Computed values

formula, symmetry, system, theory, substitution energy [eV]
Ba3Cs2Cu2S10Sb2, "P-1, No. 2", "Te-for-S substitution (Te_S) (site 1 of 5), site fraction 1/20", DFT-r2SCAN, 0.85